## Sr6Fe(CN2)2N3 (010) surface [P21212, No. 18]
DFT-r2SCAN results
γ_surf: 0.7 J m-2

## Mn2Ni5Ge (201) surface [Pbam, No. 55]
DFT-r2SCAN results
γ_surf: 1.8 J m-2